With r2SCAN, we obtain for the (10-10) surface of ZnMnS2 (space group No. 156) (top layer ZnS, then MnS, from the bulk band edges) an ionisation energy of 6.0 eV.